* Pmc21 AlGaN2(010) [wurtzite (10-10)] on C2/m As2Te3(100): r2SCAN+rVV10 with HSE06 band edges valence-band offset (AlGaN₂ minus As₂Te₃) -1.46 eV, conduction-band offset (AlGaN₂ minus As₂Te₃) 2.26 eV
* tetragonal InGaSb₂(100) [zincblende (110)] on a cubic Si(110) substrate: r2SCAN+rVV10 with HSE06 band edges valence-band offset (InGaSb₂ minus Si) 0.258 eV
* rhombohedral Bi₂Te₂Se(0001) on a cubic Na₂Se(111) substrate: r2SCAN+rVV10 with HSE06 band edges valence-band offset (Bi₂Te₂Se minus Na₂Se) -0.256 eV, conduction-band offset (Bi₂Te₂Se minus Na₂Se) -2.91 eV
* hexagonal ZnO(101̄0) on a tetragonal ZnCN₂(110) substrate: r2SCAN+rVV10 with HSE06 band edges valence-band offset (ZnO minus ZnCN₂) -0.268 eV, conduction-band offset (ZnO minus ZnCN₂) -2.67 eV
* tetragonal CuAlS₂(101) on a cubic GaAs(110) substrate: r2SCAN+rVV10 with HSE06 band edges valence-band offset (CuAlS₂ minus GaAs) -0.795 eV, conduction-band offset (CuAlS₂ minus GaAs) 1.03 eV
* cubic GeTe(100) on a trigonal CdAs₂O₆(101̄2) substrate: r2SCAN+rVV10 with HSE06 band edges valence-band offset (GeTe minus CdAs₂O₆) 4.12 eV, conduction-band offset (GeTe minus CdAs₂O₆) 0.176 eV
* monoclinic La₂SiO₅(010) on a rhombohedral Ca₂AsI(101̄4) substrate: r2SCAN+rVV10 with HSE06 band edges valence-band offset (La₂SiO₅ minus Ca₂AsI) -3.10 eV, conduction-band offset (La₂SiO₅ minus Ca₂AsI) 1.04 eV
* tetragonal Cu₂ZnGeS₄(001) on an orthorhombic ZrO₂(100) substrate: r2SCAN+rVV10 with HSE06 band edges valence-band offset (Cu₂ZnGeS₄ minus ZrO₂) 3.42 eV, conduction-band offset (Cu₂ZnGeS₄ minus ZrO₂) -0.422 eV
* tetragonal ZnAl₂Te₄(001) on a cubic BaSnO₃(100) substrate, coincidence cell 2: r2SCAN+rVV10 with HSE06 band edges valence-band offset (ZnAl₂Te₄ minus BaSnO₃) 2.39 eV, conduction-band offset (ZnAl₂Te₄ minus BaSnO₃) 2.00 eV
* cubic CaO(100) on a cubic Rb₂Se(110) substrate, coincidence cell 2: r2SCAN+rVV10 with HSE06 band edges valence-band offset (CaO minus Rb₂Se) -0.705 eV, conduction-band offset (CaO minus Rb₂Se) 1.98 eV
* cubic CdF₂(111) on a hexagonal GaN(0001)B substrate, coincidence cell 2: r2SCAN+rVV10 with HSE06 band edges valence-band offset (CdF₂ minus GaN) -2.72 eV, conduction-band offset (CdF₂ minus GaN) -0.700 eV
* rhombohedral GeTe(112̄0) on a monoclinic Lu₂WO₆(001) substrate: r2SCAN+rVV10 with HSE06 band edges valence-band offset (GeTe minus Lu₂WO₆) 4.07 eV, conduction-band offset (GeTe minus Lu₂WO₆) 0.0303 eV
* Fm-3m ZrO2(110) on F-43m AlAs(110): r2SCAN+rVV10 with HSE06 band edges valence-band offset (ZrO₂ minus AlAs) -3.15 eV, conduction-band offset (ZrO₂ minus AlAs) -0.131 eV
* cubic ZnTe(100) on a cubic SrS(100) substrate: r2SCAN+rVV10 with HSE06 band edges valence-band offset (ZnTe minus SrS) 1.56 eV, conduction-band offset (ZnTe minus SrS) 0.180 eV
* rhombohedral InSe(0001) on a cubic LiZnN(110) substrate: r2SCAN+rVV10 with HSE06 band edges valence-band offset (InSe minus LiZnN) -0.880 eV, conduction-band offset (InSe minus LiZnN) -1.66 eV
* orthorhombic KAs(001) on a tetragonal CsN₃(101) substrate: r2SCAN+rVV10 with HSE06 band edges valence-band offset (KAs minus CsN₃) 3.40 eV, conduction-band offset (KAs minus CsN₃) -0.661 eV
* rhombohedral BaNiF₆(112̄0) on a tetragonal CsN₃(110) substrate: r2SCAN+rVV10 with HSE06 band edges valence-band offset (BaNiF₆ minus CsN₃) -3.08 eV, conduction-band offset (BaNiF₆ minus CsN₃) -4.50 eV
* orthorhombic YScO₃(110) on a hexagonal ZnO(101̄0) substrate: r2SCAN+rVV10 with HSE06 band edges valence-band offset (YScO₃ minus ZnO) -1.25 eV, conduction-band offset (YScO₃ minus ZnO) 2.53 eV
* cubic MgO(100) on a hexagonal CdS(101̄0) substrate: r2SCAN+rVV10 with HSE06 band edges valence-band offset (MgO minus CdS) -0.647 eV, conduction-band offset (MgO minus CdS) 3.85 eV
* rhombohedral RbTbSe₂(0001) on a cubic HfO₂(111) substrate: r2SCAN+rVV10 with HSE06 band edges (remark: 4f levels left out) valence-band offset (RbTbSe₂ minus HfO₂) 4.94 eV, conduction-band offset (RbTbSe₂ minus HfO₂) 2.05 eV
* trigonal SrMg₂Bi₂(101̄1) on a TiO₂(100) [P4₂/mnm] substrate: r2SCAN+rVV10 with HSE06 band edges valence-band offset (SrMg₂Bi₂ minus TiO₂) 3.67 eV, conduction-band offset (SrMg₂Bi₂ minus TiO₂) 0.862 eV
* tetragonal SrO₂(001) on a trigonal Ge₂Sb₂Te₅(0001) substrate: r2SCAN+rVV10 with HSE06 band edges valence-band offset (SrO₂ minus Ge₂Sb₂Te₅) -1.51 eV, conduction-band offset (SrO₂ minus Ge₂Sb₂Te₅) 2.86 eV
* P4/nmm BiOF(001) on F-43m ZnS(110), fit 2: r2SCAN+rVV10 with HSE06 band edges valence-band offset (BiOF minus ZnS) -2.02 eV, conduction-band offset (BiOF minus ZnS) -1.22 eV
* P-3m1 HfS2(0001) on F-43m CuI(110): r2SCAN+rVV10 with HSE06 band edges valence-band offset (HfS₂ minus CuI) -0.743 eV, conduction-band offset (HfS₂ minus CuI) -1.45 eV
* cubic Cu₂O(110) on an orthorhombic SiB₃(010) substrate: r2SCAN+rVV10 with HSE06 band edges valence-band offset (Cu₂O minus SiB₃) 0.0756 eV, conduction-band offset (Cu₂O minus SiB₃) -0.162 eV
* rhombohedral Ga₂O₃(0001) on a cubic Rb₂Se(111) substrate: r2SCAN+rVV10 with HSE06 band edges valence-band offset (Ga₂O₃ minus Rb₂Se) -1.37 eV, conduction-band offset (Ga₂O₃ minus Rb₂Se) 0.631 eV
* R-3 CaSnF6(01-12) on I-42m Cu2CdSnTe4(101): r2SCAN+rVV10 with HSE06 band edges valence-band offset (CaSnF₆ minus Cu₂CdSnTe₄) -6.14 eV, conduction-band offset (CaSnF₆ minus Cu₂CdSnTe₄) 1.32 eV
* tetragonal CaWO₄(001) on a cubic BN(100) substrate: r2SCAN+rVV10 with HSE06 band edges valence-band offset (CaWO₄ minus BN) -1.37 eV, conduction-band offset (CaWO₄ minus BN) -1.58 eV
* tetragonal SnO(001) on an orthorhombic Bi₂GeO₅(100) substrate: r2SCAN+rVV10 with HSE06 band edges valence-band offset (SnO minus Bi₂GeO₅) 3.24 eV, conduction-band offset (SnO minus Bi₂GeO₅) -0.0456 eV
* monoclinic MgGeO₃(111̄) on a monoclinic PbTi₃O₇(001) substrate: r2SCAN+rVV10 with HSE06 band edges valence-band offset (MgGeO₃ minus PbTi₃O₇) -1.17 eV, conduction-band offset (MgGeO₃ minus PbTi₃O₇) 0.133 eV
* Cmc21 HfGeTe4(010) on Cmc21 Bi2GeO5(110): r2SCAN+rVV10 with HSE06 band edges valence-band offset (HfGeTe₄ minus Bi₂GeO₅) 1.75 eV, conduction-band offset (HfGeTe₄ minus Bi₂GeO₅) -1.13 eV
* cubic K₂PtCl₆(110) on a tetragonal BaTiO₃(110) substrate: r2SCAN+rVV10 with HSE06 band edges valence-band offset (K₂PtCl₆ minus BaTiO₃) -1.22 eV, conduction-band offset (K₂PtCl₆ minus BaTiO₃) -1.58 eV